Simulation summary

## gaseous SiH3O, name: siloxy radical
CCSD(T)//ωB97X-D3(BJ) results
remark: not checked against measurements
vertical ionization energy: 11.53 eV
adiabatic ionization energy (AIE) including structural rearrangement of the cation: 6.15 eV
E(neutral) − E(anion) with both at the neutral equilibrium geometry: 2.79 eV
E(neutral) − E(anion) at the anion's equilibrium geometry: 3.69 eV

## single Hf atom on free-standing ML 1T-SnS₂ with a top-bottom S vacancy pair at the shortest possible separation
HSE06+rVV10 on r²SCAN+rVV10 geometries results
remark: not checked against measurements; a trap on the path costs more to leave
through-sheet diffusion barrier from where the atom lands: 1.98 eV